Calculated properties

Sc4Co3Ru (P4/mmm)
functional: r2SCAN, with independent particles
Im(ñ) of the film at 193 nm: 2.23
film n at 193 nm: 0.94

Ni2Ru (C2/m)
functional: r2SCAN, with independent particles
Im(ñ) of the film at 193 nm: 2.01
film n at 193 nm: 1.15
film thickness required to reach an optical density of 3 at 193 nm: 55 nm

Rb₂BaOsO₆ (R3̄)
functional: r2SCAN with the gap of HSE06, with independent particles
Im(ñ) of the film at 193 nm: 0.00
film n at 193 nm: 1.56

ilinskite (NaCu₅O₂(SeO₃)₂Cl₃)
functional: r2SCAN+U with the gap of HSE06, with independent particles
Im(ñ) of the film at 193 nm: 0.33
film n at 193 nm: 2.00

Ti3W2O12 (Pbcn)
functional: r2SCAN with the gap of HSE06, with independent particles
Im(ñ) of the film at 193 nm: 1.46
film n at 193 nm: 1.88

ZnNi3B4O10 (P1)
functional: r2SCAN+U with the gap of HSE06, with independent particles
Im(ñ) of the film at 193 nm: 0.27
film n at 193 nm: 2.01

Ca₃Rh₂Bi₃ (P4/mmm)
functional: r2SCAN+rVV10, with independent particles
Im(ñ) of the film at 193 nm: 2.13
film n at 193 nm: 1.55
film thickness required to reach an optical density of 3 at 193 nm: 51 nm

NaIn₂Sn₃ (P3̄m1)
functional: r2SCAN+rVV10, with independent particles
Im(ñ) of the film at 193 nm: 1.83
film n at 193 nm: 0.37

Pd₃AgBi (P2₁/m)
functional: r2SCAN, with independent particles
Im(ñ) of the film at 193 nm: 1.56
film n at 193 nm: 1.42
film thickness required to reach an optical density of 3 at 193 nm: 70 nm

Tl₅As (C2/m)
functional: r2SCAN, with independent particles
Im(ñ) of the film at 193 nm: 1.71
film n at 193 nm: 0.71
film thickness required to reach an optical density of 3 at 193 nm: 68 nm

Ba₃IrN₃ (P6₃/m)
functional: r2SCAN, with independent particles
Im(ñ) of the film at 193 nm: 1.15
film n at 193 nm: 1.93

Nb₄Fe₂N (Fd3̄m)
functional: r2SCAN, with independent particles
Im(ñ) of the film at 193 nm: 2.39
film n at 193 nm: 1.39
film thickness required to reach an optical density of 3 at 193 nm: 46 nm

K₂Bi₈Se₁₃ (C2/m)
functional: r2SCAN+rVV10 with the gap of HSE06, with independent particles
Im(ñ) of the film at 193 nm: 1.42
film n at 193 nm: 0.77

calcium-intercalated graphite (CaC₆)
functional: r2SCAN, with independent particles
Im(ñ) of the film at 193 nm: 0.48
film n at 193 nm: 1.41

Ho₃Cu₄Sn₄ (Immm)
functional: r2SCAN, with independent particles
Im(ñ) of the film at 193 nm: 2.15
film n at 193 nm: 1.32

BaSrInSbO₆ (F4̄3m)
functional: r2SCAN with the gap of HSE06, with independent particles
Im(ñ) of the film at 193 nm: 0.21
film n at 193 nm: 2.23

V3Mn4Al (Im-3m)
functional: r2SCAN+rVV10, with independent particles
Im(ñ) of the film at 193 nm: 1.99
film n at 193 nm: 1.10

HfTi₂N₄ (Pnma)
functional: r2SCAN with the gap of HSE06, with independent particles
Im(ñ) of the film at 193 nm: 1.84
film n at 193 nm: 2.78

CaIn₂Bi (P4/mmm)
functional: r2SCAN+rVV10, with independent particles
Im(ñ) of the film at 193 nm: 1.98
film n at 193 nm: 0.67

MgZr₂N₃ (Pnma)
functional: r2SCAN, with independent particles
Im(ñ) of the film at 193 nm: 1.48
film n at 193 nm: 2.42
film thickness required to reach an optical density of 3 at 193 nm: 70 nm

ThRhCd2 (Fm-3m)
functional: r2SCAN, with independent particles
Im(ñ) of the film at 193 nm: 1.83
film n at 193 nm: 1.67

Ca₃Cu₈Sn₄ (P6₃mc)
functional: r2SCAN, with independent particles
Im(ñ) of the film at 193 nm: 1.85
film n at 193 nm: 1.17

Sb₄Te₂S (R3̄m)
functional: r2SCAN+D4, with independent particles
Im(ñ) of the film at 193 nm: 1.50
film n at 193 nm: 0.87

La5Fe2B6 (R-3m)
functional: r2SCAN+rVV10, with independent particles
Im(ñ) of the film at 193 nm: 1.85
film n at 193 nm: 1.24
film thickness required to reach an optical density of 3 at 193 nm: 60 nm